bare (111)-oriented iridium surface, surface Ir atom (bonded to 9 Ir, and to Al of the adsorbate; level with the adsorbate-free surface's top heavy atom) beside intact adsorbed AlCl3, coverage 0.98 per nm²
functional: RPBE ΔSCF on r²SCAN+rVV10 geometries
remark: its lab check passed, but had no case like this
core-level Ir 4f7/2 binding energy (from the Fermi level, calibrated to one measured line): 60.33 eV
core-level Ir 4f7/2 binding-energy shift (relative to the substrate's own line): -0.47 eV